DD-r2SCANH with spin-orbit coupling run on chalcopyrite copper gallium telluride finished: calculated energy gap = 1.08 eV; vs measured: band gap = 1.23 eV (chalcopyrite)